Simulation summary

| Crystal | Space group | System | Theory | Remark | Result |
|---|---|---|---|---|---|
| Ni2Si (dinickel silicide) | Pnma, #62 | palladium substituting for nickel, lowest-energy inequivalent site | RPBE on r2SCAN geometries | not checked against measurements | Pd impurity formation energy, referenced to bulk Pd and bulk Ni 0.12 eV |
| Ni3Si (trinickel silicide) | Pm-3m, #221 | cadmium substituting for nickel | r2SCAN meta-GGA | not checked against measurements | Cd impurity formation energy, referenced to bulk Cd and bulk Ni 2.17 eV |
| NbC (niobium carbide) | Fm-3m, #225 | Cl bound to the Nb vacancy, V_Nb-trapped Cl, 5 Nb/9 C coordination, host C relaxed away from lattice sites, V_Nb formation counted, Cl delivered by HCl with H2 evolved, pure Nb reference | r2SCAN meta-GGA | not checked against measurements; the defect's cell may have distorted, which slightly raises its energy | heat of solution without zero-point correction 7.06 eV; heat of solution with zero-point correction 7.06 eV |
| Mo (molybdenum) | Im-3m, #229 | osmium on a lattice site | optB86b-vdW on r2SCAN geometries | not checked against measurements | Os defect formation energy (reference: elemental bulk Os) 0.51 eV |
| an extra Co atom in amorphous SiO2 of ordinary density, built by bond switching | - | charge +3, Fermi level at mid-gap, mean over cells' lowest sites | r2SCAN meta-GGA | not checked against measurements; the glass is a bond-switching model; charge or spin leaves the guest in some cells | solution energy with respect to elemental bulk Co 8.59 eV; incorporation energy relative to an isolated Co atom 3.96 eV |
| Sn atom dissolved interstitially in amorphous Si4O5N2 | - | q = +2, E_F = E_g/2 above the VBM, average of the lowest-energy sites of all cells | r2SCAN meta-GGA | not checked against measurements; a learned potential made the glass | solution energy with respect to elemental bulk Sn 2.22 eV; incorporation energy relative to an isolated Sn atom -0.90 eV |
| TaN | P-6m2 | Mg on Ta's site | RPBE on r2SCAN geometries | not checked against measurements | Mg impurity formation energy, referenced to bulk Mg and bulk Ta 2.22 eV |
| ZrSi2 (zirconium disilicide) | Cmcm, #63 | iridium substituting for silicon, most stable of the symmetry-inequivalent sites, chemical-potential limits from the pure elements or the onset of spontaneous vacancies, other compounds neglected | RPBE on r2SCAN geometries | not checked against measurements | heat of solution of bulk iridium at the Zr-rich limit -1.05 eV; heat of solution of bulk iridium at the Si-rich limit -0.22 eV |
| NiSi (nickel monosilicide) | Pnma, #62 | potassium substituting for silicon | RPBE on r2SCAN geometries | not checked against measurements | K impurity formation energy, referenced to bulk K and bulk Si 4.64 eV |
| ZrN (zirconium nitride) | Fm-3m, #225 | iron substituting for nitrogen, Δμ_i ≤ 0 and vacancy E_f ≥ 0 as the only bounds on the rich limits, no limits from other compounds | optB86b-vdW on r2SCAN geometries | not checked against measurements | heat of solution of bulk iron at the Zr-rich limit 2.53 eV; heat of solution of bulk iron at the N-rich limit 5.34 eV |
| Ta2C (tantalum hemicarbide) | P-3m1, #164 | rhodium substituting for tantalum | RPBE on r2SCAN geometries | not checked against measurements | Rh impurity formation energy, referenced to bulk Rh and bulk Ta 1.81 eV |
| RhSi (rhodium silicide) | Pnma, #62 | indium substituting for rhodium, Δμ_i ≤ 0 and vacancy E_f ≥ 0 as the only bounds on the rich limits, no limits from other compounds | PBEsol on r2SCAN geometries | not checked against measurements | heat of solution of bulk indium at the Rh-rich limit 3.10 eV; heat of solution of bulk indium at the Si-rich limit 1.33 eV |
| TiSi2 (titanium disilicide) | Cmcm, #63 | ruthenium substituting for silicon, most stable of the symmetry-inequivalent sites, chemical-potential limits from the pure elements or the onset of spontaneous vacancies, other compounds neglected | r2SCAN meta-GGA | not checked against measurements | heat of solution of bulk ruthenium at the Ti-rich limit -0.73 eV; heat of solution of bulk ruthenium at the Si-rich limit -0.02 eV |
| La atom dissolved interstitially in amorphous TiN | - | initially placed in the largest voids and relaxed, averaged over sites | PBEsol on r2SCAN geometries | not checked against measurements; a learned potential made the glass; an estimate, as the glass settled further at some sites | solution energy with respect to elemental bulk La 0.13 eV |
| Mo3Si | Pm-3n | Zn on Si's site, rich limits set by the pure elements or spontaneous vacancies, ignoring other compounds | RPBE on r2SCAN geometries | not checked against measurements | heat of solution of bulk zinc at the Mo-rich limit -0.07 eV; heat of solution of bulk zinc at the Si-rich limit 1.15 eV |
| Ru2Al3 | I4/mmm, #139 | antimony substituting for aluminum, most stable of the symmetry-inequivalent sites, chemical-potential limits from the pure elements or the onset of spontaneous vacancies, other compounds neglected | optB86b-vdW on r2SCAN geometries | not checked against measurements | heat of solution of bulk antimony at the Ru-rich limit 0.16 eV; heat of solution of bulk antimony at the Al-rich limit 1.28 eV |
| an extra Rh atom in phosphosilicate glass with one P to eight Si | - | charge +3, Fermi level at mid-gap, mean over cells' lowest sites | r2SCAN meta-GGA | not checked against measurements; the glass is a bond-switching model | solution energy with respect to elemental bulk Rh 9.38 eV; incorporation energy relative to an isolated Rh atom 3.98 eV |
| MoSi2 (molybdenum disilicide) | I4/mmm, #139 | iron substituting for molybdenum, Δμ_i ≤ 0 and vacancy E_f ≥ 0 as the only bounds on the rich limits, no limits from other compounds | RPBE on r2SCAN geometries | not checked against measurements; may not be converged with the cell's size | heat of solution of bulk iron at the Mo-rich limit 1.35 eV; heat of solution of bulk iron at the Si-rich limit -0.03 eV |
| WSi2 (tungsten disilicide) | I4/mmm, #139 | yttrium substituting for silicon, Δμ_i ≤ 0 and vacancy E_f ≥ 0 as the only bounds on the rich limits, no limits from other compounds | PBEsol on r2SCAN geometries | not checked against measurements; may not be converged with the cell's size | heat of solution of bulk yttrium at the W-rich limit 2.87 eV; heat of solution of bulk yttrium at the Si-rich limit 3.54 eV |
| Au atom dissolved interstitially in amorphous Si3N4 | - | q = +2, E_F = E_g/2 above the VBM, average of the lowest-energy sites of all cells | HSE06 on r2SCAN geometries | not checked against measurements; a learned potential made the glass; charge or spin leaves the guest in some cells; the guest binds to a flaw of the glass in some cells | incorporation energy relative to an isolated Au atom 1.14 eV |
| TiN (titanium nitride) | Fm-3m, #225 | vanadium substituting for titanium | PBEsol on r2SCAN geometries | not checked against measurements | V impurity formation energy, referenced to bulk V and bulk Ti 1.49 eV |
| VN | P-6m2 | Cr on V's site | optB86b-vdW on r2SCAN geometries | not checked against measurements | Cr impurity formation energy, referenced to bulk Cr and bulk V 1.01 eV |
| NbN (niobium nitride) | P-6m2, #187 | Cl bound to the N vacancy, Cl adjacent to 6 Nb and 8 N, including the cost of creating the vacancy, HCl as Cl source with H2 as by-product, elemental reservoir for the removed N | r2SCAN meta-GGA | not checked against measurements | heat of solution without zero-point correction 5.37 eV; heat of solution with zero-point correction 5.40 eV |
| Nb4N3 | I4/mmm, #139 | tantalum substituting for niobium, lowest-energy inequivalent site | PBEsol on r2SCAN geometries | not checked against measurements | Ta impurity formation energy, referenced to bulk Ta and bulk Nb 0.08 eV |
| Mo3Al | Pm-3n, #223 | copper substituting for molybdenum | PBEsol on r2SCAN geometries | not checked against measurements | Cu impurity formation energy, referenced to bulk Cu and bulk Mo 1.78 eV |
| NiSi2 (nickel disilicide) | Fm-3m, #225 | palladium substituting for nickel | r2SCAN meta-GGA | not checked against measurements | Pd impurity formation energy, referenced to bulk Pd and bulk Ni 0.86 eV |
| ZrB2 (zirconium diboride) | P6/mmm, #191 | platinum at an interstitial site | PBEsol on r2SCAN geometries | not checked against measurements; may not be converged with the cell's size; it pushes an atom of B off its site | Pt defect formation energy (reference: elemental bulk Pt) 7.43 eV |
| Y2Si2O7 (amorphous) | - | one H2 molecule, lowest-energy site in one cell, centered 2.44 Å from the nearest atom of the pristine glass, shortest contact H–O 2.24 Å | r2SCAN on r2SCAN+rVV10 geometries | not checked against measurements; a learned potential made the glass | solution energy E_sol (gas-phase reference, negative = bound) -0.01 eV |
| amorphous As2Se3 | - | one CO molecule, at one cell's lowest site, centred 3.2 Å from the nearest atom of the undisturbed glass, closest contact O to As 3.23 Å | rev-vdW-DF2 on r2SCAN+rVV10 geometries | not checked against measurements; a learned potential made the glass | solution energy E_sol (gas-phase reference, negative = bound) -0.25 eV |
| NbAl3 (niobium trialuminide) | I4/mmm, #139 | nickel substituting for aluminum, most stable of the symmetry-inequivalent sites, chemical-potential limits from the pure elements or the onset of spontaneous vacancies, other compounds neglected | RPBE on r2SCAN geometries | not checked against measurements | heat of solution of bulk nickel at the Nb-rich limit -0.25 eV; heat of solution of bulk nickel at the Al-rich limit 0.31 eV |
| one excess Mo atom in hydrogenated a-SiN at 20 at.% H | - | charge state 0, averaged over the lowest-energy site in each cell | r2SCAN meta-GGA | not checked against measurements; the glass is a bond-switching model; the glass settled further in some cells | solution energy with respect to elemental bulk Mo 2.45 eV; incorporation energy relative to an isolated Mo atom -3.16 eV |
| Au | Fm-3m | Rh on Au's site | optB86b-vdW on r2SCAN geometries | not checked against measurements | Rh defect formation energy (reference: elemental bulk Rh) 0.35 eV |